ilmenite CdSnO<sub>3</sub>; PBE+D3(BJ); average volume per atom: 13.5 Å^3/atom